Formula & Symmetry & Method & 450 nm reflectance [%] & 550 nm reflectance [%] & 633 nm reflectance [%] & 650 nm reflectance [%] \\
\hline
palladium bismuth antimonide Pd$_{3}$Bi$_{2}$Sb$_{2}$ & C2/m, #12 & r2SCAN & 59 & 65 & 68 & 68 \\
LaAsS & Pnma, #62 & r2SCAN & 42 & 37 & 36 & 36 \\
Sc$_{8}$NSe$_{3}$S$_{3}$ & R$\bar{3}$m, #166 & r2SCAN & 27 & 47 & 52 & 53 \\
Rh-Pd-Be compound RhPd$_{2}$Be$_{3}$ & P4/mmm, #123 & r2SCAN & 53 & 55 & 56 & 56 \\
Pd-Pt-Ga compound Pd$_{2}$Pt$_{5}$Ga & Pbam, #55 & r2SCAN & 64 & 68 & 71 & 72 \\
Ca3Zn2Sb4 & C2/m & r2SCAN+rVV10 & 47 & 44 & 40 & 39 \\
magnesium aluminum germanide Mg$_{2}$AlGe & P2$_{1}$/m, #11 & r2SCAN & 70 & 66 & 65 & 64 \\
Sc$_{6}$BiAs$_{2}$Se$_{3}$ & C2/m, #12 & r2SCAN & 35 & 32 & 31 & 31 \\